Relaxed structures from a DFT study of these cases:
- a Ga vacancy with added 3 H near the interface of amorphous SiO2 on amorphous InGaZnO4
- a Ga vacancy near the interface of amorphous SiO2 on amorphous InGaZnO4

They can include metastable forms and reference structures, such as a clean host or a free molecule. Learned potentials proposed many of the starting structures, and made any amorphous part.

A periodic cell (Ga19H3In20O150Si35Zn20, charge +4), relaxed in HSE06:
247
Lattice="11 0 0 0 11 0 0 0 26.3236" pbc="T T T"
O 7.706 10.079 0.137
Si 9.378 10.125 0.082
O 6.715 1.914 0.333
O 4.623 10.322 0.325
Zn 0.536 5.729 0.497
O 9.899 0.589 0.595
Zn 8.739 2.194 0.624
O 1.649 7.409 0.554
Ga 6.28 0.186 0.677
O 1.999 2.38 0.69
O 4.622 3.737 0.651
O 1.884 10.325 0.72
In 5.475 5.817 0.982
O 9.641 5.986 1.011
O 6.827 7.451 1.111
O 10.066 9.054 1.104
In 0.807 0.87 1.594
In 8.793 7.565 1.913
Ga 0.992 8.718 1.857
Zn 2.978 3.568 1.962
O 9.121 3.19 2.216
O 1.121 4.713 2.172
Zn 4.579 9.645 2.462
O 6.208 10.942 2.462
O 4.529 5.586 2.777
O 2.681 8.624 2.782
Ga 10.726 3.674 2.89
O 10.961 7.54 3.104
O 0.682 10.317 3.129
O 6.191 2.955 3.218
O 0.531 2.062 3.279
O 3.639 0.09 3.404
Zn 8.015 2.566 3.643
Zn 3.71 7.179 3.573
O 3.475 2.981 3.726
Zn 0.886 5.956 3.737
O 8.269 8.548 3.7
Zn 7.534 10.351 3.761
In 5.16 1.339 3.938
Ga 5.621 4.559 3.864
O 5.149 8.457 3.991
O 7.147 5.661 4.052
Ga 2.307 10.054 4.062
O 8.729 0.827 4.286
O 10.41 4.628 4.525
Zn 6.729 7.481 4.523
In 10.798 0.653 4.709
O 2.476 6.272 4.827
In 10.04 8.206 4.867
O 6.317 0.032 5.209
Ga 2.762 2.233 5.204
O 1.879 0.653 5.465
O 4.981 4.69 5.619
In 8.452 5.063 5.555
O 2.684 9.088 5.622
O 7.485 3.174 5.657
Zn 5.116 9.557 5.688
O 10.747 9.845 5.811
O 4.438 1.913 6.035
Ga 3.244 5.071 6.007
O 8.653 7.14 6.144
Zn 0.047 3.748 6.219
O 0.266 6.95 6.183
In 8.018 1.117 6.328
O 10.331 1.959 6.286
O 2.106 3.624 6.39
Ga 1.952 7.592 6.412
O 6.17 7.985 6.52
Ga 5.755 3.384 6.782
In 2.205 10.486 7.246
O 3.156 6.402 7.329
O 8.259 10.235 7.308
O 9.621 4.756 7.383
Ga 7.777 8.442 7.374
O 4.36 10.111 7.532
O 6.399 1.757 7.628
Zn 4.811 7.376 7.626
Ga 4.788 0.899 7.713
Ga 10.257 6.56 7.694
Zn 10.145 9.877 7.675
O 6.985 4.719 7.754
O 1.7 8.54 8.139
Zn 10.741 1.695 8.19
O 4.432 3.762 8.187
O 3.048 1.253 8.414
O 8.782 1.901 8.415
Ga 2.709 3.108 8.408
H 6.389 5.037 8.44
O 9.418 8.059 8.438
O 0.556 10.97 8.449
Ga 8.409 3.781 8.681
O 0.891 3.158 8.871
O 0.494 5.993 8.988
O 6.918 8.592 9.205
Ga 7.285 1.333 9.44
In 2.308 6.95 9.449
O 4.372 7.725 9.446
H 6.612 7.745 9.585
O 5.669 0.46 9.667
O 6.945 3.122 9.874
Ga 0.061 4.46 9.939
Zn 0.959 9.531 9.892
In 4.763 9.674 9.869
Zn 5.068 3.289 10.188
O 9.343 4.005 10.247
O 3.157 3.053 10.396
In 8.659 8.622 10.463
O 10.151 10.039 10.518
O 2.804 10.169 10.631
In 2.55 1.154 10.714
O 3.482 5.731 10.7
O 6.773 5.404 11.079
O 6.514 6.771 11.1
O 1.429 8.025 11.138
O 8.401 1.21 11.204
Ga 4.697 6.87 11.356
Ga 10.15 0.528 11.548
O 9.261 7.005 11.48
O 0.762 4.884 11.576
Zn 2.672 4.355 11.712
O 0.755 1.369 11.754
In 7.805 3.176 11.834
O 4.586 8.641 11.947
O 5.645 2.475 12.031
O 7.393 9.258 12.197
In 0.126 6.868 12.339
O 7.235 5.071 12.39
In 2.599 8.997 12.734
Zn 7.707 0.115 12.765
O 3.379 1.155 12.753
Zn 8.309 7.626 13.077
O 5.829 0.116 13.23
Si 4.948 1.527 13.155
O 4.484 6.089 13.256
Ga 5.743 9.199 13.347
O 9.649 10.956 13.276
Zn 0.505 4.163 13.414
O 2.444 4.441 13.645
O 2.068 7.073 13.559
O 10.18 8.325 13.61
O 1.091 10.178 13.716
O 10.201 5.518 13.793
H 5.283 5.789 13.769
In 1.529 1.269 13.852
O 8.001 2.398 13.995
O 10.708 2.546 13.978
Si 3.031 5.892 14.094
Si 10.513 9.801 14.081
O 6.732 7.843 14.299
O 4.073 9.298 14.421
O 4.939 2.264 14.571
Si 9.384 2.549 14.903
O 6.305 5.353 15.066
In 6.429 3.359 15.264
Si 9.715 5.472 15.325
Si 6.976 6.754 15.508
O 9.037 3.995 15.608
O 3.406 5.939 15.646
O 8.593 6.589 15.596
O 10.136 9.99 15.633
O 1.983 1.975 15.658
Si 4.031 9.761 16
O 9.547 1.494 16.089
O 0.042 5.575 16.209
O 5.334 10.69 16.227
O 2.7 10.59 16.358
O 7.788 10.773 16.709
Si 9.384 10.98 16.658
Si 2.377 1.09 16.93
O 4.558 3.939 16.941
O 6.468 7.297 16.916
O 4.158 8.536 17.025
Si 3.576 5.256 17.1
O 6.229 1.975 17.186
Si 6.384 0.287 17.274
O 2.119 4.85 17.656
Si 0.589 5.415 17.714
O 3.679 1.604 17.773
Si 5.186 7.605 17.85
Si 4.861 2.656 17.899
O 1.202 1.085 18.012
O 4.371 6.231 18.105
O 9.99 10.736 18.113
O 0.566 6.903 18.329
O 10.621 4.422 18.526
O 6.136 10.89 18.813
Si 10.982 0.688 18.97
O 5.775 8.304 19.183
O 10.079 1.974 19.335
O 5.244 3.132 19.372
O 2.54 8.002 19.689
Si 10.355 3.479 19.815
Si 1.071 7.327 19.793
Si 5.716 9.764 19.92
O 0.543 10.966 20.279
O 3.106 4.145 20.45
O 4.176 9.94 20.366
O 0.08 8.389 20.492
O 0.671 3.439 20.739
Si 4.67 3.889 20.687
O 9.089 4.02 20.677
O 1.173 5.989 20.679
O 5.351 5.343 20.9
Si 3.264 8.742 20.941
Si 1.726 4.562 21.158
Si 0.599 9.714 21.282
O 6.573 9.875 21.276
O 4.092 7.617 21.764
O 2.1 9.422 21.825
O 4.904 2.976 21.987
Si 5.06 6.377 22.114
Si 8.783 3.945 22.259
O 6.496 6.977 22.512
O 7.459 3.085 22.561
O 10.708 10.017 22.565
O 1.919 4.663 22.748
Si 6.653 10.405 22.829
O 8.604 5.434 22.92
O 8.919 8.106 22.876
O 5.985 0.866 22.97
Si 6.036 2.463 23.017
O 10.089 3.353 22.999
O 8.231 10.642 23.112
Si 7.934 6.881 23.2
O 4.391 5.501 23.332
Si 9.407 9.584 23.361
Si 2.954 4.994 23.921
O 6.028 9.42 23.939
O 5.679 2.961 24.522
Si 10.546 3.389 24.545
O 0.707 2.281 24.767
O 2.968 3.623 24.816
O 2.44 6.265 24.794
O 7.711 6.886 24.823
O 9.792 9.639 24.935
O 2.957 0.848 25.145
O 10.898 4.873 25.137
O 2.911 9.022 25.113
Si 2.209 2.301 25.388
O 9.138 3.136 25.354
In 6.335 8.361 25.611
In 8.733 5.233 25.684
Si 2.848 7.513 25.74
Si 3.091 10.421 25.938
Si 5.894 3.24 26.092
O 4.413 7.261 26.21
O 6.856 4.554 26.321

A periodic cell (Ga19H3In20O150Si35Zn20, charge +2), relaxed in HSE06:
247
Lattice="11 0 0 0 11 0 0 0 26.3236" pbc="T T T"
O 4.28 7.433 0.039
O 6.909 4.619 0.103
Si 9.335 10.023 0.072
O 9.935 0.465 0.235
O 7.674 10.036 0.247
Zn 9.058 2.077 0.354
Zn 0.463 5.904 0.535
O 6.84 1.984 0.551
O 4.692 3.787 0.629
O 1.498 7.633 0.587
Ga 6.324 0.231 0.708
O 2.071 2.584 0.726
In 5.402 5.887 0.958
O 9.575 6.035 1.071
O 6.774 7.449 1.074
O 3.023 10.612 1.077
O 9.917 9.015 1.222
Zn 2.999 3.958 1.915
O 9.249 3.104 1.995
In 8.645 7.532 2.074
Ga 0.627 8.721 2.076
In 1.973 1.07 2.185
O 1.072 4.881 2.222
Zn 4.099 9.625 2.544
O 5.861 10.913 2.45
O 4.25 5.495 2.698
Ga 10.743 3.701 2.806
O 0.664 10.543 2.815
Zn 7.83 2.441 3.002
O 2.235 8.499 3.062
O 3.224 2.564 3.309
O 6.053 2.932 3.31
O 10.584 7.568 3.288
O 0.596 2.22 3.515
Zn 3.454 7.088 3.684
O 3.288 10.973 3.72
Ga 5.451 4.571 3.838
O 6.919 5.726 3.835
O 7.986 8.571 3.81
Zn 7.237 10.34 3.797
In 4.947 1.276 3.946
Zn 0.656 6.07 3.884
O 4.871 8.426 3.961
O 8.465 0.902 4.101
Ga 1.814 9.918 4.342
O 10.167 4.646 4.4
In 10.546 0.692 4.522
Zn 6.459 7.487 4.559
Ga 2.409 2.237 4.978
O 2.244 6.291 5.002
In 9.67 8.343 5.164
O 0.064 9.806 5.25
O 6.169 0.075 5.325
In 8.264 5.018 5.278
O 4.702 4.755 5.51
O 1.566 0.727 5.577
O 4.127 1.978 5.785
O 7.162 3.407 5.845
O 2.657 9.093 5.831
Zn 4.799 9.421 5.782
O 1.711 3.676 5.892
Zn 10.828 3.613 5.983
In 7.739 1.405 6.178
O 9.929 1.926 6.192
Ga 2.988 4.949 6.24
O 8.474 6.851 6.162
O 0.041 7.148 6.369
Ga 1.817 7.591 6.509
O 5.899 7.87 6.514
O 8.649 9.343 6.832
Ga 5.554 3.738 6.915
O 9.537 4.676 7.259
In 1.94 10.537 7.31
Ga 4.481 1.088 7.362
O 2.946 6.406 7.453
Ga 7.447 8.119 7.498
O 4.335 10.274 7.539
O 6.026 2.028 7.694
Ga 9.935 6.509 7.686
O 3.736 3.899 7.759
Zn 4.899 6.739 7.79
O 6.167 5.23 7.896
Zn 10.511 1.741 8.086
O 8.498 1.024 8.196
O 2.861 1.208 8.34
O 1.625 8.593 8.268
Zn 9.428 10.258 8.252
O 9.089 4.158 8.528
O 0.25 10.963 8.465
Ga 2.478 2.97 8.669
O 0.659 3.217 8.747
O 8.383 6.869 8.784
O 0.178 6.116 9.039
O 6.877 9.083 9.101
Ga 7.411 5.044 9.191
Ga 7.16 1.447 9.349
O 4.426 7.717 9.439
In 2.216 6.89 9.453
In 4.865 9.773 9.562
Ga 10.762 4.471 9.819
Zn 0.618 9.292 9.777
O 5.578 0.727 9.956
O 6.878 3.309 9.985
O 9.725 9.676 10.217
Zn 5.034 2.567 10.499
O 3.111 2.789 10.491
O 3.471 5.65 10.573
In 8.089 8.307 10.555
O 6.61 6.09 10.769
O 3.146 10.117 10.836
Ga 4.828 6.75 11.043
In 2.312 0.911 11.103
O 8.248 1.046 11.05
O 0.361 1.369 11.102
O 9.463 4.074 11.127
O 1.384 8.028 11.111
Ga 9.953 0.271 11.234
O 0.867 4.911 11.345
H 9.019 5.992 11.54
H 6.874 5.651 11.623
Zn 2.703 4.316 11.658
O 9.196 6.931 11.725
In 7.875 2.965 11.886
O 4.762 8.238 12.115
O 5.702 2.519 12.361
In 0.36 6.765 12.435
O 7.444 9.162 12.423
Zn 10.829 3.78 12.56
In 2.793 8.896 12.666
Zn 7.778 0.141 12.949
O 7.311 4.735 12.916
O 3.334 1.274 12.986
O 9.772 10.7 12.994
O 4.541 5.526 13.179
O 5.829 0.07 13.338
Si 4.952 1.444 13.374
H 8.095 5.035 13.39
O 1.325 10.136 13.448
O 2.26 6.897 13.496
Ga 5.795 9.012 13.466
O 2.402 4.219 13.626
Zn 8.583 7.914 13.555
O 10.46 8.258 13.64
O 8.438 2.017 13.74
O 10.338 5.41 13.677
Si 10.82 9.818 13.909
O 0.075 2.518 13.97
Si 3.152 5.655 14.026
In 5.718 4.152 14.254
In 2.2 2.319 14.479
O 6.85 7.769 14.499
O 4.179 9.219 14.492
O 4.814 2.356 14.711
Si 9.633 2.432 14.785
Si 9.906 5.349 15.232
O 9.224 3.892 15.377
O 10.368 10.051 15.449
O 8.789 6.514 15.491
O 3.501 5.641 15.598
O 6.452 5.304 15.676
Si 7.162 6.71 15.731
O 9.841 1.495 16.055
Si 4.219 9.728 16.056
O 0.188 5.531 16.166
O 5.529 10.661 16.182
O 1.97 2.025 16.388
O 2.91 10.58 16.459
O 8.007 10.775 16.546
Si 9.608 10.974 16.537
O 4.506 3.745 17.104
Si 3.697 5.138 17.14
O 6.813 7.405 17.132
O 4.411 8.504 17.075
Si 6.613 0.227 17.235
Si 2.593 0.913 17.361
O 6.415 1.838 17.379
O 2.211 4.93 17.736
Si 0.676 5.449 17.704
Si 5.399 7.543 17.921
Si 5.087 2.54 18.018
O 4.571 6.162 18.02
O 10.184 10.685 18
O 3.957 1.392 18.084
O 0.618 6.952 18.301
O 1.55 0.616 18.543
O 10.674 4.477 18.508
O 6.462 10.587 18.704
Si 0.035 0.549 19.075
O 10.286 1.972 19.188
O 5.828 8.133 19.362
O 5.437 3.108 19.487
O 2.634 8.155 19.572
Si 10.42 3.47 19.749
Si 1.249 7.329 19.735
Si 5.917 9.672 19.911
O 4.387 9.999 20.329
O 1.571 5.945 20.482
O 0.064 10.853 20.518
O 3.147 3.776 20.588
O 9.112 3.91 20.609
O 0.245 8.24 20.606
O 0.675 3.506 20.746
Si 4.74 3.792 20.768
Si 3.354 8.876 20.842
O 5.145 5.353 20.894
Si 1.839 4.515 21.152
O 6.805 9.896 21.223
Si 0.61 9.619 21.392
O 4.04 7.706 21.738
O 2.203 9.647 21.667
O 5.094 2.996 22.119
Si 4.984 6.442 22.074
Si 8.855 3.932 22.207
O 6.47 6.958 22.339
O 7.651 2.947 22.602
O 1.939 4.812 22.739
O 8.52 5.407 22.794
O 8.903 8.007 22.764
O 10.924 9.666 22.835
Si 6.876 10.364 22.784
O 10.23 3.526 22.947
O 6.161 0.797 23.022
Si 6.22 2.398 23.098
Si 7.853 6.846 23.116
O 8.462 10.594 23.089
O 4.372 5.661 23.385
Si 9.468 9.38 23.417
O 6.291 9.242 23.757
Si 2.924 5.179 23.956
Si 10.603 3.58 24.511
O 5.891 2.884 24.62
O 7.598 6.841 24.734
O 0.751 2.477 24.789
O 2.4 6.464 24.825
O 2.978 3.817 24.86
O 9.603 9.221 25.018
O 2.985 1.023 25.146
O 10.902 5.058 25.141
O 9.162 3.291 25.247
O 2.837 9.231 25.189
Si 2.239 2.468 25.431
In 6.346 8.488 25.612
In 8.712 5.342 25.699
Si 2.743 7.714 25.819
Si 3.447 10.609 25.838
O 5.084 10.452 25.921
Si 6.025 3.267 26.181

A periodic cell (Ga19H3In20O150Si35Zn20, charge +1, net moment 1 μB), relaxed in HSE06:
247
Lattice="11 0 0 0 11 0 0 0 26.3236" pbc="T T T"
O 6.883 4.549 0.001
Si 9.315 10.077 0.083
O 4.741 10.311 0.074
O 7.623 9.962 0.168
O 9.755 0.548 0.396
O 6.715 1.897 0.397
O 1.573 7.486 0.513
Zn 8.845 2.152 0.562
O 4.648 3.765 0.553
Zn 0.446 5.807 0.574
Ga 6.286 0.159 0.713
O 2.175 2.492 0.713
O 2.105 10.426 0.811
In 5.41 5.803 0.899
O 9.538 6.047 0.99
O 6.653 7.469 1.126
O 10.003 9.055 1.17
In 8.628 7.608 1.86
Ga 0.97 8.74 1.883
Zn 3.04 3.863 1.954
In 1.933 1.009 2.188
O 9.094 3.189 2.172
O 1.093 4.727 2.17
O 6.101 10.798 2.485
O 4.378 5.409 2.68
Zn 4.655 9.399 2.672
Ga 10.731 3.599 2.835
O 2.764 8.472 2.82
O 0.039 7.486 3.068
O 0.78 10.252 3.137
O 6.054 2.844 3.193
O 0.497 2.012 3.336
O 3.548 10.953 3.316
O 3.181 2.541 3.439
Zn 7.91 2.456 3.468
Zn 3.726 7.005 3.72
O 8.214 8.53 3.68
Ga 5.604 4.511 3.798
Zn 0.874 5.9 3.866
Zn 7.444 10.29 3.862
In 5.073 1.214 4.007
O 7.06 5.633 3.972
Ga 2.298 9.849 4.133
O 5.192 8.238 4.223
O 8.605 0.814 4.271
O 10.396 4.526 4.457
In 10.69 0.59 4.641
In 10.03 8.154 4.748
O 2.49 6.143 4.934
Zn 6.886 7.421 4.854
Ga 2.598 2.201 5.162
O 6.199 10.905 5.272
O 1.789 0.555 5.407
In 8.453 4.931 5.367
O 4.82 4.559 5.466
O 7.343 3.145 5.598
O 2.753 9.038 5.684
O 10.636 9.806 5.731
O 4.285 1.873 5.919
O 8.716 6.963 5.907
Zn 5.049 9.358 5.915
O 0.314 7.02 6.064
O 1.904 3.566 6.237
Zn 10.918 3.592 6.231
O 10.171 1.795 6.332
Ga 3.2 4.954 6.269
In 7.981 1.245 6.385
Ga 2.026 7.534 6.47
Ga 5.717 3.505 6.743
O 6.24 7.947 6.883
O 9.543 4.703 7.187
In 2.057 10.496 7.254
O 3.244 6.433 7.4
Ga 10.123 6.487 7.377
O 8.231 10.389 7.394
O 6.165 1.818 7.62
Zn 10.09 9.915 7.562
O 4.292 10.151 7.58
Ga 4.533 0.976 7.662
O 6.584 4.898 7.714
O 4.019 3.921 7.923
Ga 7.466 8.816 7.909
Zn 5.316 6.584 8.026
O 1.644 8.605 8.108
O 2.786 1.276 8.237
Zn 10.424 1.705 8.373
O 8.509 2.198 8.443
O 9.228 7.961 8.356
Ga 2.454 3.049 8.517
O 0.373 10.975 8.47
Ga 7.984 4.06 8.704
O 0.434 6.139 8.723
O 0.638 3.243 8.834
H 9.313 7.729 9.296
Ga 6.839 1.485 9.416
In 2.268 7.048 9.393
O 4.421 7.617 9.505
O 6.896 9.136 9.618
O 5.064 0.696 9.699
Ga 10.777 4.692 9.662
In 4.769 9.608 9.728
Zn 4.918 4.146 9.853
O 9.016 4.95 9.872
O 6.684 3.261 9.975
Zn 0.938 9.762 10.063
O 3.228 3.087 10.305
O 5.984 5.741 10.611
O 3.242 5.721 10.663
O 2.87 10.159 10.744
O 10.279 10.465 10.827
O 7.629 0.77 10.911
In 3.186 1.158 10.983
In 8.319 9.816 10.975
O 1.365 8.087 11.112
H 6.689 5.417 11.202
O 0.508 5.009 11.359
Ga 4.643 6.721 11.38
O 9.728 2.557 11.488
Zn 2.336 4.281 11.55
O 9.207 7.647 11.51
In 7.71 2.723 11.849
Ga 10.568 0.965 11.88
O 1.283 1.635 11.982
O 4.713 8.479 12.08
O 5.704 2.541 12.449
In 0.209 6.887 12.378
Zn 10.585 3.866 12.627
O 7.402 4.681 12.678
In 2.679 8.967 12.743
O 7.536 9.479 12.86
H 8.212 5.087 13.015
O 3.586 1.103 13.057
O 4.468 5.697 13.145
O 9.882 0.048 13.405
O 2.353 4.192 13.499
O 2.118 6.89 13.459
Zn 8.46 7.885 13.523
Si 5.078 1.518 13.572
O 9.993 5.551 13.618
O 10.337 8.378 13.647
Ga 5.727 9.173 13.556
O 5.902 0.123 13.685
Zn 7.868 0.218 13.824
O 1.311 10.128 13.754
In 1.899 2.064 14.008
O 8.207 2.115 14.033
In 5.787 4.202 14.037
Si 3.028 5.63 13.954
Si 10.777 9.873 14.132
O 10.84 2.715 14.151
O 6.653 7.704 14.382
O 4.063 9.206 14.531
O 4.986 2.479 14.841
Si 9.457 2.551 14.991
Si 9.707 5.465 15.233
O 3.365 5.638 15.53
O 8.627 6.652 15.525
O 9.072 4.023 15.565
O 6.345 5.298 15.597
Si 6.976 6.733 15.666
O 10.292 9.987 15.687
O 2.055 2.026 15.978
O 0.044 5.676 16.094
Si 4.022 9.694 16.098
O 9.729 1.524 16.2
O 5.362 10.569 16.302
O 2.716 10.541 16.475
O 7.864 10.791 16.466
Si 9.475 10.994 16.652
O 6.577 7.458 17.04
Si 2.436 1.01 17.137
O 4.369 3.753 17.091
Si 3.55 5.119 17.06
O 4.144 8.465 17.12
Si 6.481 0.188 17.264
O 6.274 1.784 17.401
Si 0.543 5.511 17.624
O 2.052 4.941 17.658
Si 5.2 7.522 17.894
O 3.752 1.421 18.002
Si 4.929 2.526 17.953
O 4.412 6.125 17.99
O 1.242 0.912 18.215
O 9.904 10.748 18.174
O 0.527 6.998 18.267
O 10.54 4.549 18.456
O 6.446 10.542 18.744
Si 10.894 0.703 19.043
O 10.058 2.068 19.26
O 5.698 8.093 19.33
O 5.322 3.077 19.426
O 2.562 8.111 19.594
Si 10.315 3.579 19.734
Si 1.118 7.385 19.709
Si 5.833 9.615 19.912
O 4.305 9.968 20.328
O 0.241 0.032 20.458
O 3.105 4.016 20.454
O 0.13 8.401 20.482
O 1.314 6.033 20.557
O 0.635 3.528 20.65
Si 4.685 3.847 20.677
O 9.092 4.104 20.675
O 5.254 5.356 20.858
Si 3.297 8.824 20.856
Si 1.748 4.582 21.086
Si 0.577 9.721 21.321
O 6.689 9.778 21.26
O 4.025 7.656 21.727
O 2.146 9.575 21.702
O 4.956 3.006 22.026
Si 4.989 6.403 22.058
Si 8.81 3.957 22.259
O 6.447 6.958 22.433
O 7.537 3.014 22.52
O 1.883 4.723 22.685
O 10.8 9.807 22.71
O 8.873 8.028 22.833
Si 6.73 10.363 22.785
O 6.059 0.83 22.885
Si 6.105 2.427 22.991
O 10.149 3.428 22.99
O 8.517 5.4 22.989
O 8.31 10.589 23.101
Si 7.835 6.865 23.205
O 4.341 5.557 23.305
Si 9.411 9.458 23.402
O 6.063 9.372 23.849
Si 2.9 5.051 23.88
O 5.784 2.898 24.512
Si 10.559 3.452 24.559
O 2.362 6.333 24.729
O 0.721 2.364 24.826
O 2.956 3.685 24.768
O 7.574 6.902 24.817
O 9.68 9.394 24.985
O 2.967 0.909 25.115
O 2.842 9.079 25.074
O 10.883 4.94 25.162
O 9.126 3.189 25.31
Si 2.235 2.36 25.415
In 8.704 5.272 25.633
In 6.198 8.441 25.619
Si 2.764 7.568 25.695
Si 3.15 10.47 25.89
Si 5.952 3.216 26.082
O 4.319 7.274 26.169

A periodic cell (Ga19H3In20O150Si35Zn20), relaxed in HSE06:
247
Lattice="11 0 0 0 11 0 0 0 26.3236" pbc="T T T"
O 6.881 4.566 0.005
O 4.753 10.333 0.046
Si 9.319 10.095 0.074
O 7.628 9.98 0.166
O 9.753 0.571 0.371
O 6.717 1.915 0.403
O 1.577 7.505 0.522
Zn 8.845 2.17 0.595
O 4.648 3.785 0.562
Zn 0.458 5.823 0.581
Ga 6.284 0.175 0.712
O 2.181 2.512 0.72
O 2.119 10.455 0.81
In 5.417 5.817 0.936
O 9.555 6.069 0.999
O 6.687 7.463 1.118
O 10.02 9.075 1.15
In 8.661 7.629 1.886
Ga 0.957 8.76 1.903
Zn 3.021 3.891 1.978
In 1.922 1.028 2.197
O 9.074 3.236 2.182
O 1.083 4.758 2.182
O 6.079 10.819 2.476
O 4.347 5.426 2.692
Zn 4.641 9.427 2.707
O 2.732 8.495 2.837
Ga 10.715 3.638 2.854
O 10.997 7.522 3.086
O 0.766 10.287 3.13
O 6.024 2.87 3.203
O 0.465 2.034 3.305
O 3.529 10.973 3.326
Zn 7.888 2.534 3.499
O 3.156 2.564 3.451
O 8.208 8.609 3.643
Zn 3.686 7.024 3.739
Ga 5.588 4.538 3.816
O 7.05 5.642 3.923
Zn 0.834 5.94 3.894
Zn 7.439 10.352 3.859
In 5.05 1.24 4.017
O 5.164 8.243 4.219
Ga 2.267 9.883 4.151
O 8.585 0.882 4.279
O 10.39 4.569 4.473
In 10.674 0.655 4.659
Zn 6.877 7.45 4.808
In 9.997 8.208 4.785
O 2.45 6.172 4.953
Ga 2.591 2.239 5.186
O 6.165 10.92 5.248
O 1.778 0.594 5.404
In 8.454 5 5.385
O 4.816 4.608 5.489
O 7.345 3.215 5.603
O 2.691 9.06 5.701
O 10.585 9.883 5.729
O 8.619 7.018 5.807
O 4.281 1.911 5.929
Zn 5.07 9.374 5.928
O 0.258 7.069 6.12
O 1.897 3.611 6.239
O 10.175 1.906 6.314
Zn 10.911 3.712 6.306
Ga 3.189 4.992 6.29
In 8.003 1.313 6.397
Ga 1.979 7.561 6.505
Ga 5.714 3.548 6.769
O 6.233 7.989 6.872
O 9.522 4.841 7.242
In 2.048 10.53 7.258
O 3.228 6.473 7.405
Ga 10.096 6.644 7.53
O 8.171 10.521 7.454
O 6.178 1.865 7.614
Zn 10.051 9.879 7.6
O 4.278 10.173 7.563
Ga 4.558 0.993 7.67
O 6.576 4.933 7.759
O 4.016 3.953 7.941
Ga 7.554 8.81 7.856
Zn 5.358 6.627 8.024
O 2.806 1.296 8.241
O 9.27 8.149 8.24
O 1.67 8.64 8.173
Zn 10.438 1.718 8.345
O 0.362 0.008 8.434
O 8.541 2.266 8.443
Ga 2.471 3.06 8.548
Ga 7.998 4.106 8.732
O 0.65 3.269 8.82
O 0.478 6.15 8.759
Ga 6.909 1.452 9.396
In 2.312 7.032 9.415
O 4.451 7.591 9.52
O 6.889 9.086 9.563
O 5.114 0.691 9.671
Ga 10.8 4.706 9.676
In 4.809 9.596 9.68
Zn 4.947 4.143 9.87
O 9.035 4.967 9.937
O 6.711 3.236 9.982
Zn 0.975 9.693 9.998
O 3.255 3.059 10.325
O 3.297 5.674 10.657
O 6.04 5.715 10.67
O 2.923 10.127 10.718
In 8.411 9.648 10.833
O 10.343 10.38 10.815
O 7.722 0.693 10.87
H 8.872 6.723 10.912
In 3.226 1.12 10.979
O 1.416 8.056 11.135
H 6.697 5.364 11.302
O 0.537 4.984 11.375
Ga 4.676 6.693 11.39
O 9.777 2.511 11.48
O 9.182 7.442 11.493
Zn 2.365 4.264 11.563
Ga 10.602 0.898 11.84
In 7.753 2.675 11.821
O 1.317 1.57 11.974
O 4.724 8.427 12.105
O 5.752 2.486 12.448
In 0.187 6.888 12.364
Zn 10.621 3.826 12.632
O 7.441 4.625 12.693
In 2.702 8.92 12.745
O 7.549 9.418 12.724
H 8.251 5.029 13.039
O 3.631 1.064 13.061
O 4.489 5.647 13.159
Zn 8.493 7.844 13.407
O 9.935 10.997 13.388
O 2.378 4.142 13.509
O 2.13 6.842 13.46
Ga 5.774 9.135 13.534
Zn 7.926 0.168 13.594
Si 5.128 1.468 13.574
O 10.006 5.499 13.629
O 5.955 0.07 13.677
O 10.36 8.33 13.697
O 1.348 10.079 13.783
In 1.919 2.003 13.991
O 8.242 2.048 13.994
In 5.82 4.159 14.041
Si 3.041 5.589 13.959
Si 10.808 9.822 14.147
O 10.868 2.665 14.154
O 6.747 7.706 14.383
O 4.111 9.178 14.539
O 5.049 2.427 14.848
Si 9.473 2.49 14.971
Si 9.724 5.404 15.239
O 9.075 3.96 15.547
O 3.367 5.612 15.54
O 6.346 5.305 15.579
O 8.668 6.585 15.594
Si 7.028 6.718 15.667
O 10.32 9.965 15.699
O 2.103 2.003 15.963
O 0.075 5.586 16.094
Si 4.058 9.676 16.095
O 9.731 1.486 16.202
O 5.381 10.569 16.315
O 2.745 10.516 16.48
O 7.888 10.736 16.544
Si 9.492 10.957 16.663
O 6.604 7.444 17.038
Si 2.471 0.992 17.127
O 4.402 3.737 17.091
Si 3.575 5.1 17.063
O 4.172 8.454 17.13
Si 6.502 0.172 17.284
O 6.309 1.773 17.421
Si 0.568 5.467 17.624
O 2.084 4.918 17.685
Si 5.229 7.505 17.89
O 3.781 1.404 18.002
Si 4.956 2.509 17.955
O 4.44 6.108 17.991
O 1.277 0.917 18.208
O 9.957 10.718 18.18
O 0.528 6.962 18.253
O 10.57 4.513 18.474
O 6.427 10.545 18.772
Si 10.936 0.683 19.038
O 10.086 2.038 19.276
O 5.716 8.076 19.333
O 5.326 3.062 19.436
O 2.555 8.081 19.587
Si 10.337 3.548 19.75
Si 1.107 7.363 19.695
Si 5.825 9.598 19.92
O 4.292 9.935 20.332
O 0.299 0.018 20.453
O 3.115 4.028 20.47
O 0.123 8.389 20.462
O 1.292 6.019 20.559
O 0.65 3.507 20.68
Si 4.693 3.833 20.685
O 9.102 4.069 20.677
O 5.286 5.331 20.872
Si 3.292 8.784 20.852
Si 1.752 4.581 21.101
Si 0.585 9.697 21.313
O 6.672 9.769 21.273
O 4.024 7.617 21.716
O 2.144 9.518 21.715
O 4.952 2.988 22.035
Si 5.005 6.384 22.063
Si 8.811 3.949 22.262
O 6.451 6.962 22.437
O 7.534 3.011 22.53
O 1.89 4.743 22.696
O 10.797 9.803 22.695
O 8.877 8.03 22.824
Si 6.729 10.359 22.793
O 6.059 0.825 22.907
Si 6.103 2.423 23.007
O 10.145 3.426 23.006
O 8.52 5.404 22.96
O 8.312 10.594 23.084
Si 7.843 6.863 23.201
O 4.355 5.548 23.315
Si 9.41 9.461 23.392
Si 2.908 5.063 23.892
O 6.079 9.361 23.858
O 5.782 2.907 24.522
Si 10.557 3.466 24.575
O 2.381 6.35 24.739
O 0.723 2.381 24.836
O 2.958 3.697 24.775
O 7.592 6.901 24.812
O 9.676 9.408 24.974
O 2.968 0.927 25.109
O 2.846 9.093 25.079
O 10.887 4.957 25.165
O 9.129 3.208 25.333
Si 2.237 2.375 25.426
In 6.213 8.445 25.636
In 8.707 5.287 25.663
Si 2.773 7.586 25.713
Si 3.157 10.49 25.89
Si 5.95 3.234 26.093
O 4.326 7.291 26.193
